Calculated properties

## PdTiMoS6 (Cm), sheet, 1 layer
r²SCAN+rVV10 results
density of states within about 0.2 eV of the Fermi level: 0.227 states/eV per atom

## Ti2NCl(10-10) slab (No. 164), 5.3 Å slab
PBE results
remark: doubtful
density of states within about 0.2 eV of the Fermi level: 0.432 states/eV per atom